Compound, System, Theory, Vacuum work function [eV]
antifluorite diiridium phosphide(111), film thickness 6.5 Å, GGA-PBE, 4.91
MnP-type palladium monogermanide(100), film thickness 8.8 Å, GGA-PBE, 4.54